Q: What does PBEsol ΔSCF on r²SCAN+rVV10 geometries give for a Si atom (bonded to 2 N and 2 C) of intact adsorbed SiMe2(NMe2)2 on bare, unpassivated (111) Cu₂O (surface concentration Γ = 0.81 nm⁻²) (remark: its lab check passed, but had no case like this; another termination may be more stable; the surface is metastable, as it has a lower form)?
A: The Si 2p3/2 binding energy (referenced to the vacuum level of the adsorbate-free surface, calibrated to one measured line) is 106.56 eV.

Q: What does RPBE ΔSCF on r²SCAN+rVV10 geometries give for a Si atom (in C5H16NSi2; bonded to N and 2 C, and to Co of the surface) of reacted SiMe3(NHSiMe3) (split into C5H16NSi2 (on Co) and CH3 (on Co)) on clean (0001) surface of cobalt (surface concentration Γ = 0.68 nm⁻²) (remark: its lab check passed, but had no case like this; other products may be lower)?
A: The binding energy of the Si 2p3/2 photoemission line (zero at the Fermi level, calibrated using one measured line) is 99.91 eV.

Task: estimate the r²SCAN ΔSCF on r²SCAN+rVV10 geometries result for a surface Si atom (bonded to 3 O, and to O of the adsorbate; 1.2 Å below the adsorbate-free surface's top heavy atom) beside adsorbed atomic O on α-quartz SiO2(10-10) with 7.6 vicinal silanols per nm² (coverage 0.76 per nm²) (remark: its lab check passed, but had no case like this; at best metastable, as a reacted form is lower; a bond of the surface opens).
Answer: Si 2p3/2 binding energy (referenced to the vacuum level of the adsorbate-free surface, calibrated to one measured line) 108.77 eV, XPS chemical shift of Si 2p3/2 from the substrate component -0.01 eV, initial-state contribution to the Si 2p3/2 core-level shift relative to the substrate peak -0.12 eV and core-hole screening contribution to the Si 2p3/2 BE shift relative to the substrate signal 0.11 eV

Q: What does r²SCAN ΔSCF on r²SCAN+rVV10 geometries give for a surface Si atom (bonded to 3 N, and to N of the adsorbate; 0.2 Å above the adsorbate-free surface's top heavy atom) beside intact adsorbed aniline on bare β-Si₃N₄ (101̄0) surface (surface concentration Γ = 0.76 nm⁻²) (remark: its lab check passed, but had no case like this; at best metastable, as a reacted form is lower; a bond of the surface opens)?
A: The Si 2p3/2 binding energy (referenced to the vacuum level of the adsorbate-free surface, calibrated to one measured line) is 108.30 eV, the XPS chemical shift of Si 2p3/2 from the substrate component is 0.91 eV, the initial-state contribution to the Si 2p3/2 core-level shift relative to the substrate peak is 0.82 eV and the core-hole screening contribution to the Si 2p3/2 BE shift relative to the substrate signal is 0.09 eV.

Task: estimate the r²SCAN ΔSCF on r²SCAN+rVV10 geometries result for a Si atom (in F3Si; bonded to 3 F, and to O of the surface) of reacted SiF4 (split into F3Si (on O and Ti) and F (on Ti)) on clean anatase TiO₂(101) (surface concentration Γ = 0.86 nm⁻²) (remark: its lab check passed, but had no case like this; other products may be lower).
Answer: Si 2p3/2 binding energy (referenced to the vacuum level of the adsorbate-free surface, calibrated to one measured line) 109.46 eV

Task: estimate the r²SCAN ΔSCF on r²SCAN+rVV10 geometries result for a surface Si atom (bonded to 3 Si, and to Cl of the adsorbate; 1.6 Å below the adsorbate-free surface's top heavy atom) beside reacted ZrCl4 (split into Cl3FZr (with F from the slab, on F) and Cl (on Si)) on Si(111), with one F on each top Si atom (coverage 0.87 per nm²) (remark: its lab check passed, but had no case like this; an idealized termination; other products may be lower).
Answer: Si 2p3/2 binding energy (referenced to the vacuum level of the adsorbate-free surface, calibrated to one measured line) 106.75 eV, XPS chemical shift of Si 2p3/2 from the substrate component 0.77 eV, initial-state contribution to the Si 2p3/2 core-level shift relative to the substrate peak 0.53 eV and core-hole screening contribution to the Si 2p3/2 BE shift relative to the substrate signal 0.24 eV

Task: estimate the HSE06 ΔSCF on r²SCAN+rVV10 geometries result for a surface Si atom (bonded to 3 C, and to C and Zn of the adsorbate; 0.1 Å below the adsorbate-free surface's top heavy atom) beside reacted ZnEt2 (split into C2H5Zn (on C and Si) and C2H5 (on Si)) on clean 4H-SiC(112̄0) surface (surface concentration Γ = 0.93 nm⁻²) (remark: its lab check passed, but had no case like this; other products may be lower).
Answer: Si 2p3/2 binding energy (referenced to the vacuum level of the adsorbate-free surface, calibrated to one measured line) 105.62 eV and XPS chemical shift of Si 2p3/2 from the substrate component 0.06 eV

Task: estimate the PBEsol ΔSCF on r²SCAN+rVV10 geometries result for a surface Si atom (bonded to 3 Co and 3 Si, and to Cl and Mo of the adsorbate; 0.1 Å below the adsorbate-free surface's top heavy atom) beside intact adsorbed MoOCl4 on (111)-oriented CoSi₂ with a bare surface ending in the atomic planes Si, Co, Si (surface concentration Γ = 0.91 nm⁻²) (remark: its lab check passed, but had no case like this; partly dissociated, with a bond stretched by over 18%; at best metastable, as a reacted form is lower).
Answer: binding energy of the Si 2p3/2 photoemission line (zero at the Fermi level, calibrated using one measured line) 99.50 eV and XPS chemical shift of Si 2p3/2 from the substrate component -0.08 eV

Task: estimate the PBEsol ΔSCF on r²SCAN+rVV10 geometries result for a Si atom (in H8NSi3; bonded to 2 H and N, and to O of the surface; Si-N 1.76 Å, Si-surface O 1.69 Å) of reacted trisilylamine (split into H8NSi3 (on O and Zn) and H (on Zn)) on hydroxylated wz-ZnO(0001) (5.6 μ-OH nm⁻²) (surface concentration Γ = 0.92 nm⁻²) (remark: its lab check passed, but had no case like this; the slab has an unscreened polarization field; the slab's own field lowers the top's lines by roughly 0.2 eV against the substrate's; other products may be lower).
Answer: Si 2p3/2 binding energy (referenced to the vacuum level of the adsorbate-free surface, calibrated to one measured line) 104.86 eV

Q: What does HSE06 ΔSCF on r²SCAN+rVV10 geometries give for a Si atom (in Cl5Si2; bonded to 2 Cl and Si, and to As of the surface) of reacted Si2Cl6 (split into Cl5Si2 (on As) and Cl (on Ga)) on bare, unpassivated (110) GaAs (surface concentration Γ = 0.74 nm⁻²) (remark: its lab check passed, but had no case like this; other products may be lower)?
A: The Si 2p3/2 binding energy (referenced to the vacuum level of the adsorbate-free surface, calibrated to one measured line) is 107.11 eV.

Task: estimate the HSE06 ΔSCF on r²SCAN+rVV10 geometries result for a Si atom (in F3Si; bonded to 3 F, and to O of the surface) of reacted SiF4 (split into F3Si (on Hf and O) and F (on Hf)) on bare monoclinic HfO2(001) (coverage 0.95 per nm²) (remark: its lab check passed, but had no case like this; the surface is metastable, as it has a lower form; other products may be lower).
Answer: Si 2p3/2 binding energy (referenced to the vacuum level of the adsorbate-free surface, calibrated to one measured line) 110.45 eV

Task: estimate the r²SCAN ΔSCF on r²SCAN+rVV10 geometries result for a surface Si atom (bonded to 2 Si and Ge, and to N of the adsorbate; 0.7 Å below the adsorbate-free surface's top heavy atom) beside intact adsorbed NH3 on clean Si₀.₅Ge₀.₅(100)-p(2×2) with buckled dimers (surface concentration Γ = 0.82 nm⁻²) (remark: one random arrangement of the alloy).
Answer: Si 2p3/2 binding energy (referenced to the vacuum level of the adsorbate-free surface, calibrated to one measured line) 104.90 eV, XPS chemical shift of Si 2p3/2 from the substrate component 0.69 eV, initial-state contribution to the Si 2p3/2 core-level shift relative to the substrate peak 0.48 eV and core-hole screening contribution to the Si 2p3/2 BE shift relative to the substrate signal 0.21 eV